First-principles data

| Formula | System | Functional | Remark | Result |
|---|---|---|---|---|
| reaction Mo(N(CH3)2)4(NH2)* → Mo(N(CH3)2)3(NH2)* + N(CH3)2* on Mo/N-terminated β-Mo2N(001) | - | harmonic transition-state theory on RPBE//rev-vdW-DF2 | - | log10 k_fwd (s⁻¹) at 200 °C 12.5; log10 k_fwd (s⁻¹) at 300 °C 12.5; log10 k_fwd (s⁻¹) at 400 °C 12.5; log10 kb (s⁻¹ per site, unit coverages) at 300 °C 0.5 |
| CH₃NH₂(ads) → CH₂NH₂(ads) + H(ads) on TiSi(210) (Si termination, b < c < a setting) | - | harmonic transition-state theory on r2SCAN+rVV10//rev-vdW-DF2 | the same calculation in rev-vdW-DF2 missed its lab check on barriers | log10 k_fwd (s⁻¹) at 200 °C -0.2; log10 k_fwd (s⁻¹) at 300 °C 1.9; log10 k_fwd (s⁻¹) at 400 °C 3.5; log10 kb (s⁻¹ per site, unit coverages) at 300 °C 7.4; log₁₀ of the surface reaction probability per collision from the gas phase at 300 °C -2.3 |
| reaction H2O* + O* → 2 OH* on Ru(0001) precovered with 11.8 O per nm² | 1.02 nm² cell | harmonic transition-state theory on rev-vdW-DF2 | this method missed its lab check on clean surfaces' barriers; the layer rearranges into a higher form than its reference, and a lower one may exist | log10 of the forward rate constant in s⁻¹ at 200 °C, per site at unit coverages 4.6; log10 of the forward rate constant in s⁻¹ at 300 °C, per site at unit coverages 6.0; log10 of the forward rate constant in s⁻¹ at 400 °C, per site at unit coverages 6.9 |
| splitting of surface-bound HCN into surface-bound CN and one hydrogen adatom on the molybdenum/silicon-terminated (110) face of tetragonal MoSi₂ | - | harmonic transition-state theory on rev-vdW-DF2 | this method missed its lab check on barriers; a much lower path may exist | log10 k_fwd (s⁻¹) at 200 °C -1.4; log10 k_fwd (s⁻¹) at 300 °C 1.4; log10 k_fwd (s⁻¹) at 400 °C 3.3; log10 kb (s⁻¹ per site, unit coverages) at 300 °C 7.0; log₁₀ of the surface reaction probability per collision from the gas phase at 300 °C 0.0 |
| splitting of surface-bound Si₂H₆ into 2 surface-bound SiH₃ fragments on molybdenum(110) with a pre-existing oxygen coverage of 8.0 atoms per nm² | 1.12 nm² cell | harmonic transition-state theory on optB88-vdW//rev-vdW-DF2 | the same calculation in rev-vdW-DF2 missed its lab check on clean surfaces' barriers; the layer rearranges into a higher form than its reference, and a lower one may exist; an adsorbate has partly split; an adsorbed state may be short-lived; it may split as it lands | log10 k_fwd (s⁻¹) at 200 °C 8.1; log10 k_fwd (s⁻¹) at 300 °C 9.0; log10 k_fwd (s⁻¹) at 400 °C 9.6 |
| Ir(CH₂CHCH₂)(CO)₂* → Ir(CO)₂* + CH₂CHCH₂* on Al/Ir-terminated IrAl(110) | - | harmonic transition-state theory on optB88-vdW//rev-vdW-DF2 | the same calculation in rev-vdW-DF2 missed its lab check on barriers | log10 k_fwd (s⁻¹) at 200 °C 5.3; log10 k_fwd (s⁻¹) at 300 °C 6.8; log10 k_fwd (s⁻¹) at 400 °C 7.8; log10 kb (s⁻¹ per site, unit coverages) at 300 °C 4.6 |
| the reaction B2* → 2 B* on Al-terminated Al3Ti(110) | - | harmonic transition-state theory on r2SCAN+rVV10//rev-vdW-DF2 | the same calculation in rev-vdW-DF2 missed its lab check on barriers; the saddle has no imaginary mode on a rigid slab; a lower path, on which other bonds change too, may exist | log10 k_fwd (s⁻¹) at 200 °C -12.4; log10 k_fwd (s⁻¹) at 300 °C -7.8; log10 k_fwd (s⁻¹) at 400 °C -4.7 |
| Al(C₂H₅)(CH₃O)(a) → Al(CH₃O)(a) + C₂H₅(a) at the Al-terminated Al₃Ta(110) surface | - | harmonic transition-state theory on r2SCAN+rVV10//rev-vdW-DF2 | the same calculation in rev-vdW-DF2 missed its lab check on barriers | log10 k_fwd (s⁻¹) at 200 °C 1.4; log10 k_fwd (s⁻¹) at 300 °C 3.3; log10 k_fwd (s⁻¹) at 400 °C 4.6; log10 kb (s⁻¹ per site, unit coverages) at 300 °C 12.3 |